Simulation summary

1. CaMoO4 (space group I41/a), (001) surface, 13.8 Å film: PET-OMat-S (machine-learned potential) surface energy 0.4 J m-2
2. (1 1 0) fcc Co surface, 4.9 Å thick layer: DFT (LDA) (remark: doubtful: it includes the strain energy of another functional's geometry) surface energy 4.0 J m-2; vs experimental value: Co (Fm-3m): mean surface energy = 2.282 J/m² (high temperature, near melting point)
3. (11-20) BiSb3 surface (space group R3m, rhombohedral), 8.8 Å thick layer: PET-MAD-S 1.6 (machine-learned potential) surface energy 0.4 J m-2
4. WMoO4 (space group Cmmm), (010) surface, 10.5 Å film: DFT-PBEsol surface energy 1.6 J m-2
5. (11-20) ScCu2N2Cl surface (space group P-6m2, hexagonal), 9.5 Å thick layer: DFT-PBEsol surface energy 0.6 J m-2
6. (1 0 0) ZrPtSi2 surface (space group Pmn21, orthorhombic), 8.1 Å thick layer: MACE-MPA-0 (machine-learned potential) surface energy 1.2 J m-2
7. (11-20) TaSiC2 surface (space group R3m, rhombohedral), 6.4 Å thick layer: PET-MAD-S 1.6 (machine-learned potential) surface energy 2.3 J m-2
8. HfTiSi2 (space group P21/m), (010) surface, 7.4 Å film: WC (remark: doubtful: it includes the strain energy of another functional's geometry) surface energy 2.1 J m-2
9. (1 0 0) TiCd surface (space group P4/nmm, tetragonal), 5.7 Å thick layer: DFT-PBEsol surface energy 1.4 J m-2
10. (0 0 1) W2Mo surface (space group I4/mmm, tetragonal), 4.7 Å thick layer: optB88-vdW surface energy 4.3 J m-2
11. zinc-blende CdSe (space group F-43m), (110) surface, 8.6 Å film: DFT-PBEsol surface energy 0.3 J m-2
12. Cr (space group Im-3m), (001) surface, 5.6 Å film: MACE-MPA-0 (machine-learned potential) surface energy 3.4 J m-2; vs experimental value: Cr (bcc, Im-3m): mean surface energy = 2.32 J/m² (value for 0 K)
13. (0 0 1) orthorhombic TiNiSi surface (space group Pnma, orthorhombic), 10.4 Å thick layer: PET-OMat-S (machine-learned potential) surface energy 2.4 J m-2
14. (1 0 0) epsilon-Ti2N surface (space group P42/mnm, tetragonal), 12.4 Å thick layer: DFT-PBE surface energy 2.8 J m-2
15. LiNiO2 (space group I41/amd), (001) surface, 8.3 Å film: DFT-PBEsol (remark: doubtful: it includes the strain energy of another functional's geometry) surface energy 1.5 J m-2
16. chalcopyrite NaPN2 (space group I-42d), (110) surface, 8.8 Å film: PET-OMat-S (machine-learned potential) surface energy 1.4 J m-2
17. (1 1 0) VPtNi surface (space group Imm2, orthorhombic), 4.3 Å thick layer: DFT-PBE surface energy 1.9 J m-2
18. Hf2Nb3 (space group Fmmm), (010) surface, 7.4 Å film: DFT-PBE surface energy 1.7 J m-2
19. (1 1 0) TaTiRu2 surface (space group P4/mmm, tetragonal), 4.3 Å thick layer: DFT-PBE (remark: doubtful: it includes the strain energy of another functional's geometry) surface energy 2.2 J m-2
20. (11-20) delafossite PdCoO2 surface, 7.0 Å thick layer: DFT-PBEsol surface energy 1.7 J m-2
21. (1 0 0) MgHg2Te3 surface (space group I-4m2, tetragonal), 9.2 Å thick layer: WC (remark: doubtful: it includes the strain energy of another functional's geometry) surface energy 0.3 J m-2
22. (11-20) PbSnSSe surface (space group R3m, rhombohedral), 6.4 Å thick layer: DFT (LDA) (remark: doubtful: it includes the strain energy of another functional's geometry) surface energy 0.6 J m-2
23. GeSiN2O (space group P21), (001) surface, 19.2 Å film: DFT-PBEsol surface energy 1.6 J m-2
24. B20 NiSi (space group P213), (001) surface, 8.9 Å film: DFT (LDA) (remark: doubtful: it includes the strain energy of another functional's geometry) surface energy 1.4 J m-2
25. (0 1 0) γ-TeO2 surface, 7.7 Å thick layer: DFT-PBEsol (remark: doubtful: it includes the strain energy of another functional's geometry) surface energy 0.4 J m-2
26. (0 1 0) PdPt5Ge3 surface (space group Amm2, orthorhombic), 11.8 Å thick layer: PET-OMat-S (machine-learned potential) surface energy 1.2 J m-2
27. (11-20) LiBC surface (space group P63/mmc, hexagonal), 4.1 Å thick layer: DFT-r2SCAN (remark: doubtful: it includes the strain energy of another functional's geometry) surface energy 3.1 J m-2
28. α-cristobalite SiO2 (space group P41212), (100) surface, 10.1 Å film: BKS (force field) surface energy 2.8 J m-2; vs experimental value: SiO2 (phase not stated): mean surface energy = 0.307 J/m² (silica)
29. KF (space group Fm-3m), (001) surface, 21.2 Å film: SCAN (remark: doubtful: it includes the strain energy of another functional's geometry) surface energy 0.2 J m-2
30. (1 0 0) ZrGe surface (space group Pnma, orthorhombic), 10.5 Å thick layer: DFT-PBE (remark: doubtful: it includes the strain energy of another functional's geometry) surface energy 2.0 J m-2
31. (1 1 0) beta′-CuZn surface, 12.4 Å thick layer: PBE+D3(BJ) (remark: doubtful: it includes the strain energy of another functional's geometry) surface energy 1.8 J m-2
32. (11-20) TaAl surface (space group R-3m, rhombohedral), 4.4 Å thick layer: DFT-PBE surface energy 1.8 J m-2